RbNi3In4 [R-3m, rhombohedral] / r2SCAN+rVV10 / weighted surface energy of the Wulff shape: 0.32 J/m2 / fraction of the Wulff shape covered by the predominant {hkl} family: 79 % / Wulff shape flatness: 6.89 / elongation of the Wulff shape: 1 / sphericity of the equilibrium crystal shape: 0.53 / energy of formation of a 5 nm nanocrystal: -0.103 eV atom⁻¹
Ca2Th2AsSe3 [I4/mmm, tetragonal], face: (0 0 1) / r2SCAN+rVV10 / weighted surface energy of the Wulff shape: 0.82 J/m2 / Wulff shape flatness: 1.06 / elongation of the Wulff shape: 1 / energy of formation of a 5 nm nanocrystal: -1.716 eV atom⁻¹ / area fraction of {001} facets in the Wulff shape: 35 %